PBE+D3(BJ) gives a sheet of Bi2Te3 (two layers, turned 180°, Te over Te) an a of 4.335 Å, a mean nearest-neighbor separation of 3.089 Å, a vertical height h between the lowest and highest atoms of 18.93 Å and an interlayer separation d (center to center) of 11.35 Å.
PBE gives A15 IrNb3 a formation energy per atom of -0.43 eV per atom.
r²SCAN predicts that Sr2N in R-3m has a density ρ of 3.507 g cm⁻³, a mean nearest-neighbor separation of 2.605 Å, an a of 3.842 Å, a c of 21.03 Å and an average distance d_avg from Sr to the 3 nearest atoms of 2.605 Å. As measured, it has a density of 3.547 g/cm³ (X-ray) and a = 3.857, c = 20.696 Å (anti-CdCl2 type, neutron powder diffraction).
HSE06@PBE predicts that a 2D form of InS (parallel bilayer, S-on-S stacking) has a calculated minimum direct band gap of 2.341 eV.
SCAN predicts that V4ZrHf in Pmma (SL with (m, n) = (2, 2)) has an electronic DOS in a window of about ±0.4 eV centered on the Fermi energy of 1.730 states/eV per atom.
SevenNet-0 (machine-learned potential) gives SiGe in Pmma (4 + 4 superlattice) a bulk modulus B0 of 68 GPa.
rev-vdW-DF2 predicts that a sheet of CoCl2 (two layers, parallel, Cl over Co) has a magnetic moment per atom of 1.00 μB per atom.
PBEsol predicts that NbTaC2 in P-6m2 has an electronic DOS in a window of about ±0.4 eV centered on the Fermi energy of 0.745 states/eV per atom.
optB86b-vdW predicts that a 2D form of InTe (180°-twisted bilayer with Te in the hollow position) has an electron affinity χ of 4.24 eV.
WC gives Mg3CdSe2S2 in Cm (SL with (m, n) = (1, 1)) a volume of 25.4 Å3/atom.
LDA gives Pb4GeCSn2 in P-4m2 (SL with (m, n) = (1, 1)) a formation energy per atom of 0.65 eV per atom.
WC predicts that Pb2CSi in R3m has an electronic DOS in a window of about ±0.4 eV centered on the Fermi energy of 0.235 states/eV per atom.
PET-OMat-S (machine-learned potential) predicts that ZnHgS2 in P6_3mc has a Hill-averaged shear modulus GH of 24.13 GPa, an aggregate Young's modulus Y (VRH) of 63.56 GPa, an elastic modulus C11 of 85.50 GPa, an elastic modulus C12 of 42.51 GPa, an elastic modulus C13 of 38.56 GPa and an elastic modulus C33 of 113.8 GPa.
rSCAN predicts that CoPdNi2Ge2Si2 in Pmm2 (1 + 1 superlattice) has an electronic DOS in a window of about ±0.4 eV centered on the Fermi energy of 0.228 states/eV per atom.
revPBE predicts that ZrTi in P-6m2 (1 + 1 superlattice) has a volume of 20.9 Å3/atom.
PET-MAD-S 1.6 (machine-learned potential) predicts that TiSiGe2 in P-4m2 has a volume of 23.2 Å3/atom.